## In2AlP2Sb (Imm2), neutral In vacancy (next to 4 P), 30-atom cell, from the pure elements
r2SCAN results
remark: doubtful: it includes the strain energy of another functional's geometry
ΔEf: 4.07 eV